Calculated properties

[r²SCAN+rVV10] Cu(100) surface carrying 15.8 adsorbed bromine atoms per nm², with no termination before adsorption, reaction HBr(g) → Br(surface) + 1/2 H2(g), 1.01 nm² surface cell (remark: this method missed its lab check; a rebuilt layer, which a real surface needn't reach): average ΔE of reaction over the coverage range from zero to the present coverage = -0.87 eV
[RPBE//r²SCAN+rVV10] partially Br-substituted Si(111):H (one H per top Si atom, 2.6 H nm⁻² exchanged for Br), reaction H(surface) + HBr(g) → Br(surface) + H2(g), 1.15 nm² surface cell (remark: r2SCAN+rVV10 missed its lab check on metals): average ΔE of reaction over the coverage range from zero to the present coverage = -0.68 eV, average reaction energy from 0.9 per nm² to this coverage = -0.68 eV
[RPBE//r²SCAN+rVV10] (10-10)-oriented β-Si3N4 whose initially bare surface has lost 2 N and gained 3 O at each of 1.5 sites per nm², reaction 2 N(surface) + 3 H2O(g) → 3 O(surface) + 2 NH3(g), 1.32 nm² surface cell (remark: not checked against measurements; a rebuilt layer, which a real surface needn't reach): average ΔE of reaction over the coverage range from zero to the present coverage = -6.72 eV, average reaction energy from 0.8 per nm² to this coverage = -6.92 eV
[RPBE//r²SCAN+rVV10] bixbyite In2O3(111) with 3.4 bridging OH nm⁻², after Cl substitution of 3.4 OH nm⁻², reaction OH(surface) + 1/2 Cl2(g) → Cl(surface) + 1/2 O2(g) + 1/2 H2(g), 1.78 nm² surface cell (remark: not checked against measurements): average ΔE of reaction over the coverage range from zero to the present coverage = 0.88 eV
[r²SCAN+rVV10] HBr-treated ZnO(10-10) (wurtzite, bare before treatment, 6.0 molecules adsorbed per nm²), reaction HBr(g) → HBr(surface, split or whole), 1.34 nm² surface cell (remark: not checked against measurements; a rebuilt layer, which a real surface needn't reach): average ΔE of reaction over the coverage range from zero to the present coverage = -2.19 eV, average reaction energy from 4.5 per nm² to this coverage = -1.31 eV
[r²SCAN+rVV10] initially bare Al(111), after adsorbing 10.9 N per nm², reaction 1/2 N2(g) → N(surface), 0.83 nm² cell (remark: this method missed its lab check; a rebuilt layer, which a real surface needn't reach): average ΔE of reaction over the coverage range from zero to the present coverage = -2.04 eV, average reaction energy from 7.3 per nm² to this coverage = -2.55 eV
[RPBE//r²SCAN+rVV10] Rh(100) surface carrying 20.9 adsorbed oxygen atoms per nm², with no termination before adsorption, reaction 1/2 O2(g) → O(surface), 1.15 nm² surface cell (remark: r2SCAN+rVV10 missed its lab check; a rebuilt layer, which a real surface needn't reach; its electronic state is in doubt; r2SCAN+rVV10's magnetism here may be an artefact; this coverage is unstable against its neighbours, or a lower structure was missed): average ΔE of reaction over the coverage range from zero to the present coverage = -0.89 eV, average reaction energy from 13.9 per nm² to this coverage = -0.33 eV
[rev-vdW-DF2//r²SCAN+rVV10] Pd(111) surface carrying 3.8 adsorbed hydrogen atoms per nm², with no termination before adsorption, reaction 1/2 H2(g) → H(surface), 0.79 nm² surface cell (remark: r2SCAN+rVV10 missed its lab check; its electronic state is in doubt; r2SCAN+rVV10's magnetism here may be an artefact): average ΔE of reaction over the coverage range from zero to the present coverage = -0.54 eV, average reaction energy from 1.3 per nm² to this coverage = -0.54 eV
[RPBE//r²SCAN+rVV10] initially unpassivated NiAl(110) with nitrogen adsorbed to an areal density of 8.7 atoms/nm², reaction N(g) → N(surface), 0.92 nm² surface cell (remark: r2SCAN+rVV10 missed its lab check; a rebuilt layer, which a real surface needn't reach; r2SCAN+rVV10's magnetism here may be an artefact; this coverage is unstable against its neighbours, or a lower structure was missed): average ΔE of reaction over the coverage range from zero to the present coverage = -4.90 eV
[HSE06//r²SCAN+rVV10] Cl-terminated Si0.5Ge0.5(100)-(2×1) (one Cl per dimer atom) after adsorption of 3.3 O atoms/nm², reaction 1/2 O2(g) → O(surface), 1.23 nm² surface cell (remark: r2SCAN+rVV10 missed its lab check on metals; a rebuilt layer, which a real surface needn't reach; one random arrangement of the alloy): average ΔE of reaction over the coverage range from zero to the present coverage = -3.62 eV, average reaction energy from 1.6 per nm² to this coverage = -3.74 eV
[r²SCAN+rVV10] Ni(111) surface carrying 1.6 adsorbed chlorine atoms per nm², with no termination before adsorption, reaction Cl(g) → Cl(surface), 0.62 nm² surface cell (remark: this method missed its lab check): average ΔE of reaction over the coverage range from zero to the present coverage = -3.87 eV
[HSE06//r²SCAN+rVV10] single layer of MoS2 in which 1.4 S per nm² have been exchanged for F, reaction S(surface) + 1/2 F2(g) → F(surface) + 1/2 S2(g), 1.40 nm² surface cell (remark: not checked against measurements): average ΔE of reaction over the coverage range from zero to the present coverage = 0.25 eV
[RPBE//r²SCAN+rVV10] bixbyite Y2O3(111) with 3.1 bridging OH nm⁻², after Cl substitution of 1.0 OH nm⁻², reaction OH(surface) + HCl(g) → Cl(surface) + H2O(g), 1.94 nm² surface cell (remark: not checked against measurements): average ΔE of reaction over the coverage range from zero to the present coverage = -0.91 eV, average reaction energy from 0.5 per nm² to this coverage = -0.90 eV
[HSE06//r²SCAN+rVV10] rearranged form of amorphous HfO2 with F, after replacing 2.5 O per nm² by 2 F each, reaction O(surface) + 2 HF(g) → 2 F(surface) + H2O(g), 1.20 nm² cell (remark: not checked against measurements; a rebuilt layer, which a real surface needn't reach; one patch of a glass that a learned potential made; the slab may be too thin): average ΔE of reaction over the coverage range from zero to the present coverage = -1.43 eV, average reaction energy from 1.7 per nm² to this coverage = -1.68 eV
[rev-vdW-DF2//r²SCAN+rVV10] Mo(110) surface carrying 3.6 adsorbed fluorine atoms per nm², with no termination before adsorption, reaction F(g) → F(surface), 0.84 nm² surface cell (remark: r2SCAN+rVV10 missed its lab check): average ΔE of reaction over the coverage range from zero to the present coverage = -5.26 eV
[RPBE//r²SCAN+rVV10] rearranged form of α-cristobalite SiO2(101) with NH2, after replacing 0.6 NH2 per nm² by Cl, reaction NH2(surface) + 1/2 Cl2(g) → Cl(surface) + 1/2 N2(g) + H2(g), 1.63 nm² cell (remark: not checked against measurements; the surface is metastable, as it has a lower form): average ΔE of reaction over the coverage range from zero to the present coverage = -0.41 eV
[r²SCAN+rVV10] fluorinated α-Al2O3 (0001) slab, 15.3 bridging F per nm², 2.2 O per nm² replaced by 2 F each, reaction O(surface) + F2(g) → 2 F(surface) + 1/2 O2(g), 1.37 nm² surface cell (remark: not checked against measurements; a rebuilt layer, which a real surface needn't reach): average ΔE of reaction over the coverage range from zero to the present coverage = -3.76 eV
[r²SCAN+rVV10] Ru(0001) surface carrying 4.0 adsorbed chlorine atoms per nm², with no termination before adsorption, reaction HCl(g) → Cl(surface) + 1/2 H2(g), 0.76 nm² surface cell (remark: this method missed its lab check): average ΔE of reaction over the coverage range from zero to the present coverage = -1.87 eV
[rev-vdW-DF2//r²SCAN+rVV10] initially bare TiN(100), after replacing 8.4 N per nm² by O, reaction N(surface) + H2O(g) + 1/2 H2(g) → O(surface) + NH3(g), 0.71 nm² cell (remark: not checked against measurements): average ΔE of reaction over the coverage range from zero to the present coverage = -0.28 eV, average reaction energy from 5.6 per nm² to this coverage = 0.03 eV
[r²SCAN+rVV10] rearranged hydroxylated hexagonal La2O3(0001) surface with OH groups, after substitution of F for 2.5 OH per nm², reaction OH(surface) + 1/2 F2(g) → F(surface) + 1/2 O2(g) + 1/2 H2(g), 1.20 nm² surface cell (remark: not checked against measurements): average ΔE of reaction over the coverage range from zero to the present coverage = -1.25 eV
[rev-vdW-DF2//r²SCAN+rVV10] rutile SnO2 with 0.8 substitutions per nm² (2 Cl for one O) on its originally clean (110) facet, reaction O(surface) + 2 HCl(g) → 2 Cl(surface) + H2O(g), 1.29 nm² surface cell (remark: not checked against measurements; sensitive to the slab's thickness): average ΔE of reaction over the coverage range from zero to the present coverage = -1.99 eV
[HSE06//r²SCAN+rVV10] rearranged form of bare β-Ga2O3(010), after replacing 5.1 O per nm² by S, reaction O(surface) + H2S(g) → S(surface) + H2O(g), 1.37 nm² surface cell (remark: not checked against measurements): average ΔE of reaction over the coverage range from zero to the present coverage = -1.00 eV, average reaction energy from 2.9 per nm² to this coverage = -0.61 eV
[rev-vdW-DF2//r²SCAN+rVV10] rearranged form of fluorinated monoclinic ZrO2(-111), with F, after replacing 2.3 O per nm² by 2 F each, reaction O(surface) + F2(g) → 2 F(surface) + 1/2 O2(g), 1.33 nm² cell (remark: not checked against measurements; a rebuilt layer, which a real surface needn't reach): average ΔE of reaction over the coverage range from zero to the present coverage = -4.22 eV